DFT results

| Compound | Symmetry | Method | Result |
|---|---|---|---|
| CrSi in contact with GaSb(001) | - | r2SCAN | interface energy 1.30 J/m² |
| Bi2CuRuO6 | P21/c | r²SCAN shifted to the HSE06 gap | direct absorption at 589 nm 25 per μm |
| Ba3BiHf2O9 | P-3m1 | r2SCAN | electron mass (in the ab plane) 13 m_e; electron mass (along c) 16 m_e |
| LaCo2Sb2 | P4/nmm | r²SCAN with spin–orbit coupling | orbital moments (spins along c, La) -0.005 μB; orbital moments (spins along a, La) -0.010 μB |